Computed values

amorphous InGaZnO4 (cooled at 270 K/ps), In atom (bonded to 5 O at 2.10 to 2.20 Å), defect-free, quenched sample 1 by HSE06 on r2SCAN geometries (remark: such values missed their lab check, which had only other elements; a learned potential made the glass) -> ¹¹⁵In NMR quadrupolar coupling parameter C_Q 248 MHz